At the rev-vdW-DF2 level, CHCHCCH(O)CH2CH2CC* dissociation to CCHCCH(O)CH2CH2CC* + H* at the (100) surface of iridium shows a d(C–H) at the transition state for the bond being cleaved of 1.49 Å, a modulus of the imaginary harmonic frequency of the transition structure on a rigid slab of 813 1/cm, a net adsorbate charge at the transition state from Bader analysis of -1.27 e and a ZPE correction to the forward barrier of -0.14 eV.
At the DFT-r2SCAN level, O2Zr (space group Pca2_1, no. 29) (polar o-phase (b < c < a setting), (001)[100] shear, remaining stresses relaxed) shows a change in volume when sheared to 1.4% strain of 0.0 %, a change in volume when sheared to 3.5% strain of 0.2 %, a change in volume when sheared to 5.2% strain of 0.4 %, a change in volume when sheared to 6.1% strain of 0.6 %, a change in volume when sheared to 6.5% strain of 0.8 % and a change in volume when sheared to 7% strain of 1.0 %.
At the HSE06//r2SCAN+rVV10 level, a single Cr adatom on 1L-WSe2 (remark: the same calculation in r2SCAN+rVV10 missed its lab check on barriers) shows a lowest hopping diffusion barrier of 0.059 eV.
At the DFT-HSE06 level, Ti_Si–P_Si in β-N4Si3 (space group P6_3/m, no. 176) (charge 0, spin 1/2, about C1 symmetry, nucleus: Si with 4 N at 1.73 to 1.74 Å, 4.59 Å from the atom with the most spin) (remark: the isotropic part lacks core polarization) shows an eigenvalue of A(²⁹Si) closest to zero of -7.96 MHz, a ²⁹Si hyperfine parameter A_2 (principal values ordered by magnitude) of -8.10 MHz and a silicon-29 hyperfine interaction along the principal axis of strongest coupling of -10.0 MHz.
According to PBEsol on r2SCAN+rVV10 geometries, an unsupported (001) nanosheet comprising 6 cationic layers of m-ZrO2 (P21/c) ((2×1) slab cell, clean, 2 Gd-for-Zr substitution and 1 V_O per 54 Å² surface unit cell, dopants at the slab centre) (remark: not checked against measurements; includes the doped film's leaving its phase) has an energy of solution of bixbyite Gd2O3 with formation of monoclinic ZrO2 of 0.091 eV per Gd and an unsigned change in vacuum-level step relative to the undoped film of 0.02 eV.
According to r2SCAN ΔSCF on r2SCAN+rVV10 geometries, a surface In atom (bonded to 5 O, and to O of the adsorbate; 0.9 Å below the adsorbate-free surface's top heavy atom; one of 2 alike) beside reacted HCOOH (split into CHO2 (on In) and H (on O)) on adsorbate-free In2O3(111) in the bixbyite structure (adsorbed at a surface density of 0.56 × 10¹⁴ per cm²) (remark: other products may be lower) has an In 3d5/2 core-level shift with respect to the substrate line of 0.20 eV, an In 3d5/2 initial-state shift vs. the substrate line of -0.02 eV and a final-state contribution to the In 3d5/2 core-level shift relative to the substrate peak of 0.22 eV.
At the r2SCAN+rVV10 on r2SCAN geometries level, an Ir atom inserted into amorphous Na2Si2O5 (charge state q = -1, electron chemical potential at midgap, average over the cells' most stable sites) (remark: not checked against measurements; a learned potential made the glass) shows a solution energy referenced to bulk Ir of 4.80 eV and a solution energy (atomic Ir reference) of -2.77 eV.
According to LAK on r2SCAN geometries, an O atom (bonded to 2 Ga and 1 Zn; 2.44 Å from the defect) at an O vacancy (charge +2; the missing O was bonded to 3 Ga; nearest metals Ga at 1.7 Å, Ga at 2.4 Å, Ga at 2.7 Å, Ga at 2.9 Å and Ga at 3.2 Å) in amorphous Ga-Zn oxide (Ga:Zn = 5:1) (remark: such values missed their lab check; a learned potential made the glass) has a ¹⁷O QCC (C_Q) of 6.05 MHz.
At the LC-ωPBE-D3(BJ)/SMD//B3LYP-D4 level, the aqueous cleavage of the Si-O bond of Si(OH)3-OH by acid hydrolysis with H3O⁺ (2 further explicit waters, etchant at 1 mol/L, associative path) (remark: this method missed its lab check; probably too high, as the hydronium must stay beside the bond) shows a Gibbs free energy barrier at 25 °C (largest rise from the reactants or any preceding minimum) of 59.3 kJ mol⁻¹ and a log10 k (Eyring, per bond, k in s⁻¹, 25 °C, 1 M etchant) of 2.4.
At the rev-vdW-DF2 level, the surface step RuCl2(CO)3* + Al* → RuCl(CO)3* + AlCl* on the Al-terminated RuAl(100) surface carrying 14.9 preadsorbed Al per nm² (periodic surface cell of 1.61 square nanometres) (remark: this method missed its lab check on clean surfaces' barriers; the surface itself rearranges; it may split as it lands; the layer is metastable; no saddle was found on the path) shows an E_a along the proposed path (from separately adsorbed reactants) of 0.23 eV.
According to DFT-r2SCAN, V_P–C_P in InP (charge +2, atom: C with 4 In at 2.17 to 2.27 Å, part of the defect) has a ground-state q_Bader(C) of -1.14 e.
According to r2SCAN on r2SCAN+rVV10 geometries, a W atom (in F4H3N2W; bonded to 4 F and 2 N, and to O of the surface) of the adsorbed product of the step O-WF5* + N2H4 → O-WF4(NHNH2)* + HF (earlier: WF6 binds at O-H and loses F as HF) on α-cristobalite SiO2(101) surface with 4.9 single silanol groups per nm² (adsorbed at a surface density of 0.61 × 10¹⁴ per cm²) (remark: the product may have lower forms) has a Bader atomic charge q(W) in the electronic ground state of 3.17 e.
At the HSE06 on r2SCAN+rVV10 geometries level, wurtzite-phase GaN in which arsenic occupies 4.17% of the anion positions (no external stress, supercell composition Ga48N46As2) (remark: this method missed its lab check) shows a calculated bandgap (counting any defect levels) of 2.58 eV.
According to DFT-r2SCAN, an extra N atom in amorphous W2C (mean over cells, without zero-point energy) (remark: not checked against measurements; a most stable site has a host atom moved to another place, and a lower one may have been missed; a learned potential made the glass) has an absorption energy per atom at the most stable site relative to N2 gas of -1.19 eV.
According to DFT-HSE06, a V_O complex with 2 N replacing 2 neighboring O, near the a-Al2O3/a-InGaZnO4 interface (d_int = 0.4 Å (in a-Al2O3, from interface #2)) (remark: one site in one model; a metastable level; involves a charge at which two N have bonded as N2 or its anion; a nearby site is lower; a lower state of another sort isn't counted; includes a wider rearrangement of the stack; an unsure charge correction; this method missed its lab check) has a defect level (+5/+4) above E_V of a-InGaZnO4 of 2.22 eV.
According to r2SCAN+rVV10, the band of the umbrella of GeH3 bonded to Ge (one mode per cell) at the reacting site after the step Ge2H6(g) → Ge2H5* + H* (at the two atoms of one dimer (bare Si and bare Ge)) on Si(001)-2×1 with all other surface sites capped by H (slab model with a cell area of 2.4 nm²) (remark: not checked against measurements; the product may have lower forms) has a surface-normal component of the infrared intensity per cell of 2.2 km/mol.
At the harmonic transition-state theory on r2SCAN+rVV10//rev-vdW-DF2 level, the reaction Rh(MeCp)(chd)* → Rh(cyclo[C(CH2)CHCHCHCH])(chd)* + H* on Rh(111) precovered with 5.7 NH per nm² (1.57 nm² cell, chd: 1,3-cyclohexadiene) (remark: the same calculation in rev-vdW-DF2 missed its lab check on clean surfaces' barriers; the barrier may be far too high, as the path may not begin at the reactant's lowest pose; the slab's lower magnetic state isn't used; may be too fast, as any rise to the separated fragments isn't counted) shows a 200 °C forward rate constant, log10(k/s⁻¹) of 5.3, a 300 °C forward rate constant, log10(k/s⁻¹) of 6.6 and a 400 °C forward rate constant, log10(k/s⁻¹) of 7.5.
According to r2SCAN with a full core hole, an O atom (neighbours In at 2.10 Å (which has 5 O), In at 2.17 Å (6 O), In at 2.24 Å (6 O), In at 2.26 Å (6 O)) in In-Zn-O in the amorphous phase (In:Zn at. ratio 5:1) (pristine, quenched model 4, 1 eV broadening, energies calibrated against the measured ZnO peak) (remark: not checked against measurements; a learned potential made the glass) has a peak absorption cross section at the oxygen K edge (1st peak out of 4) of 1.13 Mb, an absolute height of the 2nd of 4 peaks in the oxygen K-edge absorption spectrum of 0.58 Mb, an O K-edge XANES peak cross-section (peak 3 of 4) of 0.94 Mb and an O K-edge absorption cross section at the 4th of 4 peaks of 0.49 Mb.
At the transition-state theory on RPBE//r2SCAN+rVV10 level, the etch step CHF3(g) → CHF2 (on 2 Cu) + F (on 2 Cu) (CHF3 breaking its C-F bond) on bare copper (110) facet (in-plane supercell area: 1.08 nm2) (remark: not checked against measurements) shows a common logarithm of the reaction frequency per free site in s⁻¹ at 25 °C, gas supplied at 1 Torr of -25.4, a common logarithm of the reaction frequency per free site in s⁻¹ at 250 °C, gas supplied at 1 Torr of -12.9 and a common logarithm of the reaction frequency per free site in s⁻¹ at 600 °C, gas supplied at 1 Torr of -6.0.
At the PBEsol on rescaled r2SCAN geometries level, the point defect C_i in B2Hf (space group P6/mmm, no. 191) (p(CH4) = p(H2) = 1 bar, assuming no compound formation) (remark: not checked against measurements) shows a log10 of the carbon solubility (atoms per host atom) at 100 °C of -79.2, a log10 of the carbon solubility (atoms per host atom) at 400 °C of -41.6 and a log10 of the carbon solubility (atoms per host atom) at 800 °C of -24.0.
At the r2SCAN+rVV10 level, Hf(NMe2)4 adsorbed on fluorinated anatase TiO2(101), with 5.2 terminal F and 5.2 bridging F per nm² (molecular adsorption, coverage 0.86 nm⁻²) (remark: the gap nearly closes, so it's sensitive to the cell and method; at best metastable, as a reacted form is lower in r2SCAN+rVV10) shows a nonlocal dispersion contribution to the adsorption energy of -0.70 eV.
According to DFT-r2SCAN, an In atom (bonded to 5 O at 2.05 to 2.44 Å) in a-In–Ga–Zn–O with cation ratio In:Ga:Zn = 1:4:1 (defect-free, melt-quenched sample 7) (remark: such values missed their lab check, which had only other elements; a learned potential made the glass) has a ¹¹⁵In C_Q of -292 MHz and a η (EFG) of 0.75.
At the G0W0@ωB97X-D3(BJ)//ωB97X-D3(BJ) level, gaseous Si(SiH3)Cl3 (name: trichloro(silyl)silane) shows an E_B of occupied level 7 (numbered from the HOMO, degenerate levels grouped) of 14.8 eV, an E_B of occupied level 8 (numbered from the HOMO, degenerate levels grouped) of 17.3 eV and an E_B of occupied level 9 (numbered from the HOMO, degenerate levels grouped) of 19.0 eV.
According to dielectric-dependent r2SCAN hybrid on r2SCAN geometries, Si on Ga's site at the Ga core of the perfect 60° dislocation in GaAs (space group F-43m) (Burgers vector 1/2⟨110⟩, line along ⟨110⟩, glide plane (111), core structure: glide set, with a 5/7 ring and a single period, one defect per 16.0 Å of line) (remark: the same calculation in r2SCAN missed its lab check in Si; includes the potential of a charged line, which depends on the cell) has a defect–dislocation interaction energy at E_F = E_g/2 above the VBM, attraction counted as positive, charge -1 at the core and +1 in bulk of 0.49 eV.